DFT results

Si on C's site near the interface of nitrided SiO2 on the polar faces of 4H-SiC, 3.8 Å into the 4H-SiC from interface 1, the Si face, (0001), of 4H-SiC against nitrided SiO2, at a site bonded to 4 Si by HSE (remark: one site in one model; one charge is only metastable; this method missed its lab check) -> thermodynamic transition level ε(+2/+1) relative to the 4H-SiC valence band maximum -0.28 eV, +2/+1 transition level below the CBM of 4H-SiC 3.42 eV, (+2/+1) charge transition level above the a-SiO<sub>2</sub> VBM 2.23 eV, depth of the (+2/+1) defect level below the conduction band edge of amorphous SiO<sub>2</sub> 5.24 eV